{"formula": "SrZnSn", "sg": "P63/mmc", "xc": "r²SCAN", "bulk elastic modulus [GPa]": 43}
{"formula": "Cd1 Hg3 Te4", "sg": "P4̄3m, no. 215", "xc": "r²SCAN", "formation energy [eV atom⁻¹]": -0.29}